r2SCAN meta-GGA gives TiV3Fe4 in P4/mmm an unscreened Drude plasma energy of 4.59 eV, an unscreened plasma energy (minimum over polarisation directions) of 4.12 eV, a lowest plasmon frequency of 15.91 eV, an αs (opaque sample) of 42 %, a T_vis of a 10 nm film of 25 % and a bandwidth of hyperbolic dispersion of 0.00 eV.